First-principles data

| crystal | system | method | remark | E(adsorbed products) − E(separated reactants) [eV] |
|---|---|---|---|---|
| OH-terminated amorphous HfO2 (6.7 OH nm⁻²) | reaction MoOCl4 → MoOCl4* (in which the surface's O-H bond parts), lateral cell area: 1.19 nm² | r2SCAN+rVV10 | not checked against measurements; one patch of a glass that a learned potential made; other bonds change too | -2.23 |